{"compound": "orthorhombic K4H3Br", "space_group": "Pmmm", "method": "LDA", "bulk modulus K [GPa]": 18}